Calculated properties

1. InMg2AgSe4 (space group No. 121): r²SCAN+rVV10 K_0 52 GPa
2. erbium dialuminide (space group No. 227): DFT (r2SCAN) C11 196 GPa, C12 36.0 GPa, C44 64.1 GPa